DFT results

crystal	system	theory	remark	thermochemical threshold energy at 0 K [eV]
the gas-phase dissociative ionization e⁻ + SO2(OH) → SO2⁺ + OH + 2 e⁻	-	B2GP-PLYP-D3(BJ)//ωB97X-D3(BJ)	not checked against measurements	13.32
the gas-phase dissociative electron attachment e⁻ + ZnEt(NMe2) → Zn(NMe2)⁻ + C2H5	-	B2GP-PLYP-D3(BJ)//ωB97X-D3(BJ)	not checked against measurements	1.56
Sr(O2CH)⁺ + O2CH + 2e⁻ channel in electron ionization of gas-phase Sr(O2CH)2	-	CCSD(T)//ωB97X-D3(BJ)	not checked against measurements	10.89
the gas-phase ion-pair formation e⁻ + Al(OH) → Al⁺ + OH⁻ + e⁻	-	r2SCAN-D4//ωB97X-D3(BJ)	not checked against measurements	10.00
dissociative electron attachment to gas-phase AlH(vinyl) yielding AlH⁻ and neutral C2H3	-	PBE0-D3(BJ)//ωB97X-D3(BJ)	not checked against measurements	2.09
gas-phase electron-impact dissociative ionization BH2(NCO) + e⁻ → H⁺ + BH(NCO) + 2e⁻	-	CCSD(T)//ωB97X-D3(BJ)	not checked against measurements	17.97
dissociative electron attachment to gas-phase IrO2I2 yielding IrOI2⁻ + O	-	r2SCAN-D4//ωB97X-D3(BJ)	not checked against measurements	1.16
gas-phase ion-pair formation e⁻ + InH2(NHMe) → InH2⁻ + NHMe⁺ (rearranged) + e⁻	-	CCSD(T)//ωB97X-D3(BJ)	not checked against measurements	7.58
gas-phase dissociative ionization e⁻ + Hf(NH2)(NMe2)3 → Hf(NMe2)3 + NH2⁺ + 2 e⁻	-	PBE0-D3(BJ)//ωB97X-D3(BJ)	not checked against measurements	15.57
gas-phase ion-pair formation e⁻ + ZnMe2 → ZnMe⁺ + CH3⁻ + e⁻	-	ωB97M-V//ωB97X-D3(BJ)	not checked against measurements	10.38
gas-phase dissociative electron attachment e⁻ + AcOnBu → CH3CH2CH2CH2O⁻ + CH3CO	parent molecule: butyl acetate	B2GP-PLYP-D3(BJ)//ωB97X-D3(BJ)	not checked against measurements	2.48
gas-phase dissociative ionization e⁻ + SbEtCl2 → SbEtCl + Cl⁺ + 2 e⁻	-	CCSD(T)//ωB97X-D3(BJ)	not checked against measurements	16.36
electron-impact ion-pair formation from gas-phase InF2(NH2) producing InF2⁻ and NH2⁺	-	r2SCAN-D4//ωB97X-D3(BJ)	not checked against measurements	10.69
gas-phase ion-pair formation e⁻ + SiMe3(Me-amd) → SiMe2(Me-amd)⁺ + CH3⁻ + e⁻	Me-amd: N,N'-dimethylacetamidinato	ωB97M-V//ωB97X-D3(BJ)	not checked against measurements	7.52
the gas-phase ion-pair formation e⁻ + IrMeF → IrMe⁺ + F⁻ + e⁻	-	B2GP-PLYP-D3(BJ)//ωB97X-D3(BJ)	not checked against measurements; a ground state's spin is unsure	8.99
gas-phase dissociative electron attachment e⁻ + V(OiPr)3 → V(OiPr)2⁻ + OiPr	-	B2GP-PLYP-D3(BJ)//ωB97X-D3(BJ)	not checked against measurements; spin-contaminated	3.45